Task: estimate the r2SCAN meta-GGA result for Ba$_{2}$RuCdO$_{6}$ (C2/m).
Answer: electronic density of states near the Fermi level (within about 0.4 eV) 0.356 states/eV per atom, spin polarization ratio near the Fermi energy 98.53 %, maximum phonon frequency at Γ (simulation cell) 743.4 cm⁻¹ and largest local magnetic moment (spin contribution) 1.204 μB

Q: What does WC give for Sr2SiF8 (C2/m) (+3% uniaxial strain along [001])?
A: The volume is 14.4 Å³ per atom.

Q: What does HSE06 hybrid DFT give for SrCdIn$_{2}$Sn (I4mm)?
A: The electronic density of states near the Fermi level (within about 0.2 eV) is 0.243 states/eV per atom.

Q: What does DFT-LDA give for K2PtF4Cl2 (I4/mmm)?
A: The volume is 17.2 Å³ per atom.

Task: estimate the HISS+SOC result for CaAg$_{5}$ (F$\bar{4}$3m).
Answer: electronic density of states near the Fermi level (within about 0.4 eV) 0.332 states/eV per atom

Task: estimate the DFT (PBEsol) result for Be4Mg3Se2Te5 (R3m).
Answer: Debye temperature from elastic constants 256.4 K

Q: What does MS-PBEl give for Cs$_{4}$Na$_{2}$Li$_{2}$TeSe$_{3}$ (Fmm2) (under 3 GPa)?
A: The volume is 30.6 Å³ per atom.

Task: estimate the optB86b-vdW result for Hg$_{4}$SSe$_{3}$ (Pmmm) (remark: doubtful).
Answer: electronic density of states near the Fermi level (within about 0.2 eV) 0.453 states/eV per atom

Q: What does DFT (PBEsol) give for HfRhP (P$\bar{6}$2m) (remark: doubtful)?
A: The electron-phonon resistivity at 300 K is 131.2 micro-ohm cm.

Q: What does DFT (PBEsol) give for CGe$_{5}$Si$_{2}$ (Pmm2) (remark: without LO-TO splitting)?
A: The top zone-centre optical mode is 576 cm⁻¹.

Q: What does HSE06 hybrid DFT give for RhNbO$_{4}$ (Cmmm) (remark: doubtful)?
A: The theoretical electronic band gap is 0.92 eV.

Task: estimate the r2SCAN meta-GGA result for MgHg2O3 (Immm) (remark: doubtful: it relaxed to a cell whose proportions differ from the given one's by over 8%).
Answer: formation enthalpy -1.08 eV/atom

Task: estimate the PET-OMAD-S (machine-learned potential) result for Ag$_{2}$ICl (P4/mmm) (remark: doubtful: the cell and its end members may not have kept one structure).
Answer: mixing enthalpy with respect to Fm$\bar{3}$m AgCl and Fm$\bar{3}$m AgI 22.87 meV/atom

Q: What does HSE06 hybrid DFT give for Al$_{3}$Bi$_{2}$SbO$_{6}$ (C2/m)?
A: The compression modulus is 156 GPa.

Q: What does optPBE-vdW give for InSn (P4/mmm) (uniaxially strained by +2% along [100], zero transverse strain)?
A: The electronic density of states near the Fermi level (within about 0.2 eV) is 0.560 states/eV per atom, the Fermi-surface average of v$_{F}$ is 10.24 10⁵ m/s and the uniaxial stress (tension positive) is 1.246 GPa.

Q: What does rev-vdW-DF2 give for Hf$_{4}$Te$_{3}$Se (I4mm) (remark: doubtful: it includes the strain energy of another functional's geometry)?
A: The formation enthalpy is -0.78 eV/atom.

Q: What does r2SCAN meta-GGA give for GaAlN2 (R-3m) (at 3 GPa)?
A: The lowest q = 0 optical phonon frequency ν$_{opt}$ (minus sign if imaginary) is 197.4 cm⁻¹.

Task: estimate the DFT (PBEsol) result for BaCaZnSn (F$\bar{4}$3m).
Answer: Hill shear modulus 20.67 GPa, Young's modulus (Voigt–Reuss–Hill average) 51.33 GPa, elastic constant C$_{11}$ 55.09 GPa, elastic constant C$_{12}$ 22.17 GPa, elastic constant C$_{44}$ 24.06 GPa and Poisson's ratio from the Hill-averaged bulk and shear moduli 0.242

Task: estimate the SevenNet-0 (machine-learned potential) result for Rb3YCl6 (R-3).
Answer: volume 36.4 Å³ per atom

Task: estimate the DFT-LDA result for Sn$_{5}$Si$_{3}$C$_{2}$ (R3m).
Answer: volume 19.4 Å³ per atom

Q: What does DFT (PBEsol) give for ScPdSi (Pnma) (remark: without LO-TO splitting)?
A: The top zone-centre optical mode is 360 cm⁻¹.

Q: What does MACE-MPA-0 (machine-learned potential) give for InAlBAs3 (P3m1)?
A: The elastic constant C$_{44}$ is 22.41 GPa, the Poisson's ratio from the Hill-averaged bulk and shear moduli is 0.335, the empirical Vickers hardness estimate is 3.875 GPa, the polycrystalline longitudinal elastic wave velocity v$_{l}$ is 4.700 km/s, the S-wave velocity of the polycrystalline material is 2.342 km/s and the Debye temperature from elastic constants is 277.8 K.

Task: estimate the DFT (PBEsol) result for Ba$_{4}$Zn$_{2}$AsP$_{3}$ (Cm).
Answer: compression modulus 45 GPa

Task: estimate the DFT (PBEsol) result for Zn5S2SeTe2 (Cm) (+2% biaxial strain in the (001) plane, other dimensions held).
Answer: energy relative to the unstrained structure 7.846 meV/atom and average of the two in-plane principal stresses (tension taken as positive) 2.611 GPa